Computed values

Calculations on a neutral O monovacancy (site 3 of 3) in magnesium sulfate [Pmn2₁] (vs. pure elements, 24 atoms/cell) with WC (remark: doubtful: it includes the strain energy of another functional's geometry) yield an E_f of 3.37 eV. Calculations on a neutral Ca monovacancy (next to 3 Au, 1 Ca and 12 Pd) in Au1 Ca3 Pd8 [Cm] (vs. pure elements, 36 atoms/cell) with HSE (remark: doubtful: it includes the strain energy of another functional's geometry) yield an E_f of 4.04 eV. With HSE, we obtain for a neutral Fr monovacancy in Br1 Cl1 Fr1 H1 [Pm] (vs. pure elements, 32 atoms/cell) (remark: doubtful: it includes the strain energy of another functional's geometry) an E_f of 5.37 eV. Calculations on a neutral Y monovacancy in Ga1 In1 La1 Y1 [P4mm] (vs. pure elements, 32 atoms/cell) with r²SCAN yield an E_f of 1.55 eV. With GGA-PBEsol, we obtain for a neutral H interstitial in RbAg3Te2 [P-3m1] (36-atom cell, from the pure elements) an E_f of 1.12 eV. Calculations on neutral antisite Al on the Ga sublattice in Al1 Ga1 In2 Sb4 [P4̄m2] (vs. pure elements, 32 atoms/cell) with GGA-PBEsol yield an E_f of -0.03 eV. With HSE, we obtain for a neutral Zr monovacancy in S3 Sc2 Zr1 [P6₃/mmc] (vs. pure elements, 36 atoms/cell) (remark: doubtful: it includes the strain energy of another functional's geometry) an E_f of 1.09 eV. With PBEsol+D3, we obtain for a neutral Ge monovacancy in potassium germyl [Pmn2₁] (vs. pure elements, 40 atoms/cell) (remark: doubtful: it includes the strain energy of another functional's geometry) an E_f of 0.87 eV.